{"formula": "amorphous Ga-Zn mixed oxide with a molar Ga-to-Zn ratio of 2:1", "case": "O atom (bonded to 2 Ga and 1 Zn; 3.99 Å from the defect) at interstitial H (charge -1; as H on metal; nearest metals Zn at 1.6 Å, Ga at 1.8 Å, Ga at 2.9 Å, Zn at 3.1 Å and Zn at 3.2 Å)", "xc": "r2SCAN meta-GGA", "remark": "such values missed their lab check; a learned potential made the glass; usually not the lowest form at this charge", "¹⁷O QCC (C_Q) [MHz]": -5.04, "asymmetry ηQ of the quadrupole coupling tensor": 0.81}